{"formula": "hcp Cu", "sg": "P63/mmc", "case": "+3% biaxial strain in the (11-20) plane", "xc": "LDA", "computed E_gap [eV]": 0.0, "experimental value": "unstrained Cu (phase not stated): band gap 0 eV (a metal, no gap)"}
{"formula": "TiNi2Al", "sg": "Fm-3m", "xc": "vdW-DF-C09", "DOS near EF (about ±0.2 eV) [states/eV per atom]": 0.854, "average band velocity magnitude at EF [10⁵ m/s]": 3.121}
{"formula": "CdMnZnS3", "sg": "Imm2", "xc": "PBEsol", "remark": "not the ground state", "volume [Å^3/atom]": 22}
{"formula": "Mg3MnFe2", "sg": "Fd-3m", "xc": "PBE", "lattice parameter a [angstrom]": 11.60}
{"formula": "Rb₂SnBrClI₄", "sg": "I4mm, #107", "xc": "PBEsol", "volume [Å^3/atom]": 39}
{"formula": "CrSBr", "case": "sheet, -2.4% uniaxial strain in its plane, at right angles to a shortest lattice vector", "xc": "r2SCAN", "remark": "doubtful", "computed E_gap [eV]": 1.1}
{"formula": "CuS", "sg": "F4̄3m, #216", "xc": "PBE", "second-order elastic constant C44 [GPa]": 25.57, "Voigt-Reuss-Hill Poisson ratio ν_VRH": 0.404, "longitudinal sound velocity vl (polycrystalline) [km/s]": 4.877, "vt (polycrystal) [km/s]": 1.961, "Debye characteristic temperature from elastic data [K]": 252.7}
{"formula": "Hf₂Zr₃O₁₀", "sg": "R3̄m, #166", "case": "under 6 GPa", "xc": "PBEsol", "lattice parameter a [angstrom]": 3.544, "lattice parameter c [angstrom]": 43.40, "ρ [g/cc]": 8.344, "nearest-neighbor distance averaged over all atoms [angstrom]": 2.162, "minimum first-shell distance around O [angstrom]": 2.150, "distance from oxygen to the furthest atom in its first coordination sphere [angstrom]": 2.188}